| formula | space group | case | functional | remark | result |
|---|---|---|---|---|---|
| V₃Pb | #223 | fixed V₃Pt cell | r2SCAN | without LO-TO splitting | highest Γ-point phonon frequency 307 cm^-1 |
| SrHfP₂O₈ | #164 | - | r2SCAN | - | calculated E_gap 4.85 eV |